HfZrW2N4 (P-3m1), 1 + 1 superlattice by PBE -> mean atomic volume 11.1 Å³ per atom
BrClCsISn (No. 123), superlattice with 1/1 periodicity by PBEsol -> mean atomic volume 39.9 Å³ per atom